Calculated properties

Crystal & Space group & System & Method & Remark & Result \\
\hline
rutile TiO$_2$ & - & Ti-site Ir, charge +1, spin 1, about D2h symmetry, nucleus: Ir with 6 O at 1.91 to 1.97 Å, part of the defect and with the most spin & HSE06 & - & spin density integrated over the atom's Voronoi cell 1.179 electrons; s-projected spin magnetization within the atom's PAW sphere 0.066 electrons; N$_p$↑ − N$_p$↓ in the atom's PAW sphere 0.007 electrons; integrated d spin density inside the atomic PAW sphere 1.198 electrons \\
InP & - & complex of P-site C and In-site Cd, charge -1, spin 1/2, about C3v symmetry, nucleus: In with 4 P at 2.56 to 2.57 Å, 6.24 Å from the atom with the most spin, mean of 3 alike & DD-PBE0 on HSE06 geometries & - & spin density integrated over the atom's Voronoi cell 0.005 electrons \\
wurtzite GaN & P63mc & Mn on Ga's site next to Sc on Ga's site, charge +1, spin 3/2, about Cs symmetry, nucleus: Sc with 4 N at 2.04 to 2.12 Å, part of the defect, 3.16 Å from the atom with the most spin & DD-PBE0 on HSE06 geometries & - & spin density integrated over the atom's Voronoi cell 0.007 electrons \\
baddeleyite-type HfO$_2$ & - & Hf-site Os, charge +2, spin 1, about C1 symmetry, nucleus: Os with 7 O at 1.88 to 2.09 Å, part of the defect and with the most spin & PBEsol on HSE06 geometries & - & spin density integrated over the atom's Voronoi cell 1.182 electrons \\
4H-SiC & - & complex of Si-site vanadium and interstitial H, 4H polytype, charge 0, spin 1, on the quasi-cubic site of Si, about Cs symmetry, nucleus: Si with 4 C at 1.85 to 1.93 Å, 2.76 Å from the atom with the most spin & PBEsol on HSE06 geometries & - & spin density integrated over the atom's Voronoi cell 0.024 electrons \\
zircon (ZrSiO$_4$) & - & Si-site P, charge -2, spin 1/2, about C1 symmetry, nucleus: Si with 4 O at 1.66 to 1.74 Å and 1 P at 2.45 Å, 2.45 Å from the atom with the most spin & HSE06 & this charge is never the stable one & spin density integrated over the atom's Voronoi cell 0.037 electrons; s-projected spin magnetization within the atom's PAW sphere 0.004 electrons; N$_p$↑ − N$_p$↓ in the atom's PAW sphere 0.011 electrons; integrated d spin density inside the atomic PAW sphere 0.005 electrons \\
sapphire (Al$_2$O$_3$) & - & complex of O-site C and O-site F, charge 0, spin 1/2, about C1 symmetry, nucleus: F with 2 Al at 1.84 to 1.90 Å, part of the defect, 2.71 Å from the atom with the most spin & PBEsol on HSE06 geometries & - & spin density integrated over the atom's Voronoi cell 0.002 electrons \\
rutile SnO$_2$ & - & Sn-site Cr, charge -1, spin 3/2, about D2h symmetry, nucleus: Cr with 6 O at 2.02 to 2.03 Å, part of the defect and with the most spin & HSE06 & - & spin density integrated over the atom's Voronoi cell 2.877 electrons; s-projected spin magnetization within the atom's PAW sphere 0.024 electrons; N$_p$↑ − N$_p$↓ in the atom's PAW sphere 0.025 electrons; integrated d spin density inside the atomic PAW sphere 2.839 electrons \\
bixbyite In$_2$O$_3$ & #206 & complex of In-site Mo and interstitial F, charge 0, spin 1, on the In site with 6 O at a mean 2.19 Å, about C1 symmetry, nucleus: In with 6 O at 2.13 to 2.22 Å, 3.35 Å from the atom with the most spin & PBEsol on HSE06 geometries & - & spin density integrated over the atom's Voronoi cell 0.012 electrons \\
zinc blende SiGe & #216 & Si-site Se, an ordered alloy, charge +1, spin 1/2, about Td symmetry, nucleus: Ge with 4 Si at 2.40 Å, 3.93 Å from the atom with the most spin, mean of 12 alike & HSE06 & - & spin density integrated over the atom's Voronoi cell 0.003 electrons; s-projected spin magnetization within the atom's PAW sphere 0.001 electrons \\
HfZrO$_4$ & #7 & complex of O-site F and Zr-site La, polar orthorhombic phase, Hf and Zr in alternate (001) planes, charge +1, spin 1/2, on the O site with 2 Hf and 1 Zr at a mean 2.11 Å, about C1 symmetry, nucleus: Hf with 7 O at 2.02 to 2.27 Å, 4.02 Å from the atom with the most spin & HSE06 & a lower, rearranged state exists & spin density integrated over the atom's Voronoi cell 0.008 electrons; N$_p$↑ − N$_p$↓ in the atom's PAW sphere 0.003 electrons; integrated d spin density inside the atomic PAW sphere 0.004 electrons \\
Ge & - & Ga-vacancy complex, at the measured lattice, charge 0, spin 1/2, about Cs symmetry, nucleus: Ge with 3 Ge at 2.47 to 2.48 Å, with the most spin & PBEsol on HSE06 geometries & sensitive to the k-mesh & spin density integrated over the atom's Voronoi cell 0.203 electrons \\
A-La$_2$O$_3$ & - & La-site Ni, charge +1, spin 2, about Cs symmetry, nucleus: Ni with 4 O at 1.86 to 1.93 Å, part of the defect and with the most spin & PBEsol on HSE06 geometries & a lower, rearranged state exists & spin density integrated over the atom's Voronoi cell 1.871 electrons \\
GaP & - & complex of Ga-site Zn and interstitial H, charge -1, spin 1/2, about Cs symmetry, nucleus: Ga with 4 P at 2.34 to 2.37 Å and 1 H at 2.54 Å, 3.85 Å from the atom with the most spin, mean of 2 alike & HSE06 & this charge is never the stable one & spin density integrated over the atom's Voronoi cell 0.020 electrons; s-projected spin magnetization within the atom's PAW sphere 0.012 electrons; N$_p$↑ − N$_p$↓ in the atom's PAW sphere 0.008 electrons; integrated d spin density inside the atomic PAW sphere 0.002 electrons \\
β-Si$_3$N$_4$ & #176 & interstitial Rh, charge 0, spin 1/2, about C1 symmetry, nucleus: Si with 4 N at 1.73 to 1.75 Å, 3.18 Å from the atom with the most spin & PBEsol on HSE06 geometries & - & spin density integrated over the atom's Voronoi cell 0.000 electrons \\
m-ZrO$_2$ & - & complex of Zr-site Ti and an O interstitial, charge -1, spin 1/2, about C1 symmetry, nucleus: Zr with 7 O at 2.06 to 2.28 Å, 3.2 Å from the atom with the most spin & HSE06 & this charge is never the stable one & spin density integrated over the atom's Voronoi cell -0.007 electrons; s-projected spin magnetization within the atom's PAW sphere -0.001 electrons; integrated d spin density inside the atomic PAW sphere -0.005 electrons \\
Si2N2O & Cmc21 & P on Si's site next to P on Si's site, charge -1, spin 1/2, about C1 symmetry, nucleus: P with 1 O at 1.62 Å and 1 N at 1.73 Å, part of the defect and with the most spin & DD-PBE0 on HSE06 geometries & this charge is never the stable one & spin density integrated over the atom's Voronoi cell 0.690 electrons \\
AlN & - & complex of Al-site Be and a missing N atom, charge +1, spin 1/2, about Cs symmetry, nucleus: Al with 4 N at 1.88 to 1.91 Å, 3.0 Å from the atom with the most spin, mean of 2 alike & PBEsol on HSE06 geometries & - & spin density integrated over the atom's Voronoi cell 0.005 electrons \\
antiferrodistortive SrTiO$_3$ & - & Ti-site Mo, charge +1, spin 1/2, about C1 symmetry, nucleus: Mo with 6 O at 1.86 to 2.02 Å, part of the defect and with the most spin & DD-PBE0 on HSE06 geometries & some of the distortion may be the host's own & spin density integrated over the atom's Voronoi cell 0.666 electrons \\
alpha-quartz SiO$_2$ & #154 & complex of Si-site Ge and Si-site Hf, charge -1, spin 1/2, about C1 symmetry, nucleus: Si with 4 O at 1.59 to 1.63 Å, 3.08 Å from the atom with the most spin & HSE06 & a lower, rearranged state exists & spin density integrated over the atom's Voronoi cell 0.004 electrons; s-projected spin magnetization within the atom's PAW sphere 0.001 electrons; N$_p$↑ − N$_p$↓ in the atom's PAW sphere 0.002 electrons; integrated d spin density inside the atomic PAW sphere 0.001 electrons \\
Si & - & complex of a substitutional Te impurity and interstitial F, charge 0, spin 1/2, about C3v symmetry, nucleus: Te with 4 Si at 2.61 to 2.90 Å, part of the defect, 2.61 Å from the atom with the most spin & PBEsol on HSE06 geometries & the cell is far too small for this state; sensitive to the k-mesh & spin density integrated over the atom's Voronoi cell 0.031 electrons \\
zircon-type HfSiO$_4$ & - & complex of Hf-site La and a missing O atom, charge +2, spin 1/2, about C1 symmetry, nucleus: La with 7 O at 2.28 to 2.44 Å, part of the defect, 4.83 Å from the atom with the most spin & r²SCAN on HSE06 geometries & the defect's images may have set the spin's place & spin density integrated over the atom's Voronoi cell 0.006 electrons \\
beta-Ga2O3 & C2/m & C on O's site next to Si on Ga's site, charge 0, spin 1/2, on the Ga site with 4 O at a mean 1.84 Å and the O site with 3 Ga at a mean 1.87 Å, about C1 symmetry, nucleus: Si with 3 O at 1.67 to 1.68 Å and 1 C at 1.77 Å, part of the defect, 1.77 Å from the atom with the most spin & PBEsol on HSE06 geometries & - & spin density integrated over the atom's Voronoi cell 0.031 electrons \\
C-type Y$_2$O$_3$ & - & complex of O-site F and Y-site Zr, charge -1, spin 1/2, on the Y site with 6 O at a mean 2.28 Å, about C1 symmetry, nucleus: Y with 5 O at 2.22 to 2.35 Å and 1 F at 2.31 Å, with the most spin & HSE06 & - & spin density integrated over the atom's Voronoi cell 0.202 electrons; s-projected spin magnetization within the atom's PAW sphere 0.012 electrons; N$_p$↑ − N$_p$↓ in the atom's PAW sphere 0.026 electrons; integrated d spin density inside the atomic PAW sphere 0.104 electrons; f-projected spin magnetization within the atom's PAW sphere 0.003 electrons \\